Computed values

crystal; case; functional; remark; result
Ge(111), with one H on each top Ge atom; etch step (*Ge)3GeH + HF(g) → (*Ge)2GeHF + *GeH (HF breaking the Ge-Ge back bond), 1.25 nm² cell; RPBE//r2SCAN+rVV10; not checked against measurements; "adsorption energy before reaction (negative if bound) 0.00 eV; reaction energy (from the separated reactants to the product) 0.95 eV"
otherwise chlorine-covered silicon (001)-(2×1) surface; reaction PH2C(CH3)3(g) → PHC(CH3)3* + H* (dissociative adsorption) at the two atoms of one dimer (bare Si and bare Si), 2.36 nm² simulation cell; HSE06-D3(BJ)//r2SCAN+rVV10 with a ωB97M-V cluster correction; not checked against measurements; "adsorption energy before reaction (negative if bound) -2.10 eV; reaction energy (from the separated reactants to the product) -2.40 eV"
adsorbate-free GaN(101̄0); etch step CH3Cl(g) → CH3 (on 1 N) + Cl (on 1 Ga) (CH3Cl breaking its C-Cl bond), lateral cell size: 0.99 nm²; HSE06-D3(BJ)//r2SCAN+rVV10; not checked against measurements; "adsorption energy before reaction (negative if bound) -0.83 eV; reaction energy (from the separated reactants to the product) -2.56 eV"
α-cristobalite SiO₂(101) with 4.9 single Si-OH groups per nm²; reaction O-H* + Si(nPr)(OMe)3 → O-Si(OMe)3* + C3H8 (first ligand exchange), 1.63 nm² simulation cell; ωB97M-V//r2SCAN+rVV10 with a CCSD(T) cluster correction; not checked against measurements; "adsorption energy before reaction (negative if bound) -1.17 eV; reaction energy (from the separated reactants to the separated products) -2.01 eV; reaction energy (from the separated reactants to the adsorbed products, before desorption) -2.16 eV; desorption energy of the gaseous product 0.15 eV"